We ran r2SCAN+D4 on Bi2SeSCl2 [Pmc21] (remark: doubtful: the cell and its end members may not have kept one structure) and found that its energy of mixing from BiSCl and BiSeCl in the Pnma structure is 5.377 meV/atom.